Computed values

Formula, Space group, Case, Functional, Remark, Result, measured
Yb3Co, Pnma, "(100) surface plane, 3.6 Å thick layer", PBEsol, -, γ_surf 0.87 J/m^2, -
Cd3HgZnS5, P1, "Ga_Cd (site 1 of 3), 1 in every 9 substituted", vdW-DF-C09, -, calculated largest E_g near the Fermi energy 0.714 eV; calculated ε(lowest unoccupied) − ε(highest occupied) 0.000 eV, -
ordered InTe0.5S0.5, Pmn2_1, -, r²SCAN, doubtful: it relaxed to a cell whose proportions differ from the given one's by over 8%, compression modulus 20 GPa, -
Ca2In3, Fdd2, -, PBEsol, -, min. optical phonon freq. at Γ (imag. as negative) 46.15 cm-1, -
FeCoPt4Ni4, P4mm, -, HSE06, -, magnetization M 1.07 μB per atom, -
Y2AgSn, P4/mmm, -, LDA+SOC, -, electronic DOS in a window of about ±0.4 eV centered on the Fermi energy 0.823 states/eV per atom, -
Hf2ZrCoCu2Al3, Amm2, -, MACE-MPA-0 (machine-learned potential), -, formation energy per atom -0.50 eV/atom, -
Sc3Zn4SnSi, P-6, -, rMS-RPBEl, -, electronic DOS in a window of about ±0.4 eV centered on the Fermi energy 0.393 states/eV per atom, -
YPd2Sn, P6_3/mmc, "(10-10) surface plane, 3.9 Å thick layer", r²SCAN, -, workfunction 3.59 eV, -
Fe13Co3, P4/mmm, "neutral V_Fe (site 4 of 4), Co-rich limit, 32-atom supercell", PBEsol, -, ΔE_f 2.48 eV, -
Si2CGe, Pmc2_1, "neutral Ge_Si (site 3 of 4), supercell size: 32 atoms", LDA, -, electronic DOS in a window of about ±0.4 eV centered on the Fermi energy 0.088 states/eV per atom, -
AgCu9, Pmmm, -, HSE06, -, calculated band-gap energy 0.00 eV, -
Ti2Sn3S6Se4, P-1, -, r2SCAN+rVV10, -, electronic DOS in a window of about ±0.4 eV centered on the Fermi energy 0.151 states/eV per atom, -
Ti3Mo2, R-3m, "(0001) surface plane, 18.3 Å thick layer", HSE06, -, electronic DOS in a window of about ±0.2 eV centered on the Fermi energy 0.834 states/eV per atom, -
RbAu2PSe4, I222, "(001) surface, 13.1 Å film", HISS, -, calculated E_g^dir 2.938 eV, -
Sc8Sn2SeS5, Immm, -, r²SCAN, -, formation energy per atom -1.67 eV/atom, -
BaPdAg2In4, R-3m, "(10-10) surface, 6.7 Å film", BLYP, doubtful: it includes the strain energy of another functional's geometry, γ_surf 0.38 J/m^2, -
Cs2PbCl2At2, I4/mmm, "(100) surface plane, 14.1 Å thick layer", LDA, -, valence band maximum below the vacuum level 5.28 eV, -
Ti2CuAl3, P3m1, -, PBEsol, -, electronic DOS in a window of about ±0.4 eV centered on the Fermi energy 0.709 states/eV per atom, -
TaIr5, Cmmm, "(100) surface plane, 5.8 Å thick layer", MS0, -, calculated band-gap energy 0.00 eV, -
tetragonal SrMoO4, -, "Sc_Sr, 1 in every 4 substituted", PBEsol+SOC, "doubtful: the moment doesn't fit the electron count, so bands are partly filled on this k-mesh", M_tot per cell 0.882 μ_B; maximum local spin moment 0.329 μ_B; maximum absolute m_orb over all atomic sites 0.005 μ_B, -
IrNi4, -, "(100)-oriented film, approx. thickness: 8 Å, orientation: {310} (parent cubic basis), substitution: Pt for outermost Ni", PBEsol+DMFT, -, maximum long-time d-shell magnetic moment in the paramagnetic phase 0.264 μ_B; largest equal-time local magnetic moment of any d shell 1.077 μ_B; mass enhancement m*/m 1.565, -
Y5Pd4Ga, P4/mmm, "(110) surface plane, 4.9 Å thick layer", r²SCAN, -, workfunction 3.04 eV, -
TaMoSi, -, "(010)-oriented film, t_film ≈ 12 Å, surface ∥ parent {100}_tet", HSE06, -, workfunction 3.81 eV, -
Sc6AlGaO, F-43m, -, HSE06, -, atomic volume 18.9 Å^3/atom, -
Li2NiCuO4, P2/m, "neutral Li_i, 32-atom simulation cell, with respect to the elemental phases", r2SCAN+rVV10, -, ΔE_f -1.64 eV, -
CdHg4ZnS6, Cm, -, Stillinger-Weber (force field), -, min. optical phonon freq. at Γ (imag. as negative) 61.02 cm-1, -
gupeiite (Fe3Si), -, "In_Si, 12.5% In doping", PBEsol+DMFT, -, maximum long-time d-shell magnetic moment in the paramagnetic phase 2.335 μ_B; largest equal-time local magnetic moment of any d shell 2.602 μ_B, -
HfZrNb2S8, C2/m, "Br_S (site 1 of 4), 1 in every 16 substituted", r2SCAN+rVV10, -, electronic DOS in a window of about ±0.4 eV centered on the Fermi energy 0.259 states/eV per atom, -
GaBN2, Amm2, -, LAK, -, directionally averaged hole effective mass (harmonic mean) 1.934 m_0, -
zinc-blende BeS, F-43m, "Pd_Be, 1 in every 27 substituted", HSE06, -, calculated largest E_g near the Fermi energy 1.917 eV; M_tot per cell 2 μ_B; maximum local spin moment 0.946 μ_B, undoped BeS (F-43m): band gap 5.5 eV
RhCo2Ni3Al6, P4mm, "Ga substituting for Al (site 4 of 6), 1 in 24", r²SCAN, -, electronic DOS in a window of about ±0.4 eV centered on the Fermi energy 0.399 states/eV per atom; spin polarization near the Fermi level 7.13 %; maximum local spin moment 0.699 μ_B, -